DFT results

According to DFT (LDA), Sr2Cu2Cr2TeS5 in Pm has a magnetic moment of 0.5 μB per atom.
At the mBJ level, La<sub>2</sub>FeAlO<sub>6</sub> in #12 (+3% biaxial strain in the (001) plane) shows a magnetic moment of 0.5 μB per atom.
At the DFT (r2SCAN) level, nickel oxide in #225 (-0.8% biaxial strain in the (001) plane) (remark: not the ground state) shows a magnetic moment of 1.0 μB per atom.
According to rev-vdW-DF2, copper(I) hexafluoroantimonate in #148 has a magnetic moment of 0.0 μB per atom.
According to DFT (r2SCAN), SrVNiAs<sub>2</sub> in #119 has a magnetic moment of 0.2 μB per atom.
According to DFT (LDA), TiCo2Al in Fm-3m (on the lattice of TiPt2Al) has a magnetic moment of 0.2 μB per atom. In experiments on unstrained TiCo2Al (L2_1, Fm-3m), the saturation moment per atom is 0.177 μB.
At the hybrid DFT (HSE06) level, V<sub>4</sub>Nb<sub>2</sub>MoWTe<sub>16</sub> in #38 shows a magnetic moment of 0.2 μB per atom.
According to DFT-PBEsol, Co<sub>4</sub>FePtNi<sub>12</sub> in #2 (-1% uniaxial strain along [100]) has a magnetic moment of 1.0 μB per atom.
According to DFT (r2SCAN), Co3Ni4 in I4/mmm has a magnetic moment of 1.2 μB per atom.
At the DFT-PBEsol level, Ru<sub>4</sub>CoAu<sub>4</sub> in #139 (-3.6% biaxial strain in the (100) plane, other dimensions held) shows a magnetic moment of 0.3 μB per atom.
According to PBEsol+SOC, VCd3 in Pm-3m (-1% uniaxial strain along [110]) (remark: not the ground state) has a magnetic moment of 0.7 μB per atom.
According to WC, MnPb4 in Fmmm (remark: not the ground state) has a magnetic moment of 0.0 μB per atom.
At the DFT-PBEsol level, Ti<sub>4</sub>CoCu<sub>8</sub>Al<sub>3</sub> in #123 (at 16 GPa) shows a magnetic moment of 0.2 μB per atom.
At the DFT (r2SCAN) level, HfFeRhIn in F-43m (on the lattice of HfFeRhAl) shows a magnetic moment of 0.0 μB per atom.
According to PBE+U, Pb<sub>2</sub>CdV<sub>6</sub>O<sub>18</sub> in #160 has a magnetic moment of 0.0 μB per atom.
According to LDA (VWN), Mn<sub>3</sub>FeNi<sub>2</sub> in #123 has a magnetic moment of 1.9 μB per atom.